Formula; Space group; Case; Theory; Remark; Enthalpy of formation [eV per atom]
Sc5IrPt4; P4/mmm; -; DFT-HSE06; doubtful: it includes the strain energy of another functional's geometry; -1.35
Sc2Mn2PbSi; Imma; -; DFT-HSE06; -; -0.41
Rb3TaSe3Te; Cmc21; -; PET-OMAD-S+D3(BJ) (machine-learned potential); -; -0.96
Zr4NbPd3; P4/mmm; -; SG4; doubtful: it includes the strain energy of another functional's geometry; -0.43
Zr8Ir5RhCo2; Cm; -; DFT-PBEsol; -; -0.72
W3MoS4Te4; Cm; -; DFT (LDA); doubtful: it includes the strain energy of another functional's geometry; -0.58
ordered CsAl0.5Ga0.5C2O6; P-1; -; DFT (LDA); doubtful: it includes the strain energy of another functional's geometry; -2.08
BaYPd2Ga2; P-3m1; -; r²SCAN+SOC; doubtful: it includes the strain energy of another functional's geometry; -0.80
NbW2S3Te3; Cm; -; optB86b-vdW; doubtful: it includes the strain energy of another functional's geometry; -0.59
ordered ZrIn0.5Al0.5; P4/mmm; -; DFT-HSE06; doubtful: it includes the strain energy of another functional's geometry; -0.47
RhPoBr; C2/m; sheet, 1 layer; PET-MAD-S 1.6+D3(BJ) (machine-learned potential); -; -0.37
RhSe2O8; C2/m; -; r²SCAN+D3(BJ); doubtful: it includes the strain energy of another functional's geometry; -0.53
ZrSnS4; Pmn21; -; DFT-HSE06; doubtful: it includes the strain energy of another functional's geometry; -1.00
SrCa2Ni9; R-3m; -; DFT-PBEsol; -; -0.10
Zr4I4Br3Cl; P1; -; r²SCAN+D3(BJ); -; -1.51
Ca6SnSiNF; F-43m; -; DFT (LDA); -; -1.38
MgYCu4; F-43m; -; DFT-PBEsol; -; -0.24
CoPtNi2; I4/mmm; -; PET-OMat-S (machine-learned potential); -; -0.06
Fe6ZrGe4; R-3m; -; optB86b-vdW; "not the ground state; doubtful: it includes the strain energy of another functional's geometry"; -0.23
MgLaInSiO6; I-4; -; MACE-MPA-0 (machine-learned potential); -; -2.68
SrGe2I6; C2/m; -; DFT (LDA); doubtful: it includes the strain energy of another functional's geometry; -1.12
K2NaInI4; P2/m; -; TPSS; -; -1.26
LuScMn4C4; F222; -; AM05; doubtful: it includes the strain energy of another functional's geometry; -0.38
Fe5CoPd2Ni2; P4/mmm; -; DFT-HSE06; doubtful: it includes the strain energy of another functional's geometry; -0.21